First-principles data

With r2SCAN meta-GGA, we obtain for a free-standing [100] nanowire (d = 0.46 nm) of cubic Nb (niobium metal) (Im-3m, No. 229) (3 atoms per unit cell) a broken-bond fraction of the ideal bulk-truncated structure (bulk bonds ≤ 3.45 Å) of 62 % and a ratio of undercoordinated to total atoms Nuc/N_tot for the ideal bulk truncation of 100 %.
Calculations on a free-standing [010] nanowire (d = 0.6 nm) of orthorhombic Cu3Al (Pmmn, No. 59) (a shorter than b, 12 atoms per repeat, as Al3Cu9) with r2SCAN meta-GGA yield a broken-bond fraction of the ideal bulk-truncated structure (bulk bonds ≤ 3.08 Å) of 39 % and a ratio of undercoordinated to total atoms Nuc/N_tot for the ideal bulk truncation of 100 %.